{"formula": "β-Si3N4", "sg": "P63/m", "case": "aluminum dopant on a silicon site, charge 0, spin 1/2, about Cs symmetry, nucleus: N with 2 Si at 1.77 Å and 1 Al at 1.91 Å, with the most spin", "xc": "r²SCAN on HSE06 geometries", "remark": "in a test radical the isotropic part was over 25% off the all-electron value", "isotropic ¹⁴N hyperfine coupling a [MHz]": 39.0, "axial ¹⁴N hyperfine coupling b (A∥ = a + 2b) [MHz]": 30.4}
{"formula": "AlN", "case": "silicon dopant on an aluminum site, charge 0, spin 1/2, about Cs symmetry, nucleus: N with 4 Al at 1.87 to 1.88 Å, 3.52 Å from the atom with the most spin", "xc": "DD-PBE0 on HSE06 geometries", "remark": "this charge is never the stable one", "isotropic ¹⁴N hyperfine coupling a [MHz]": 24.9, "axial ¹⁴N hyperfine coupling b (A∥ = a + 2b) [MHz]": 1.24, "quadrupole coupling eQVzz/h of ¹⁴N [MHz]": -0.16, "net spin on the atom (in its Voronoi cell) [electrons]": 0.040}
{"formula": "GaN", "case": "nitrogen interstitial, charge +1, spin 1, about Cs symmetry, nucleus: N with 4 Ga at 1.90 to 1.96 Å, 2.85 Å from the atom with the most spin, mean of 2 alike", "xc": "PBEsol on HSE06 geometries", "isotropic ¹⁴N hyperfine coupling a [MHz]": 3.62, "axial ¹⁴N hyperfine coupling b (A∥ = a + 2b) [MHz]": 0.97, "net spin on the atom (in its Voronoi cell) [electrons]": 0.036}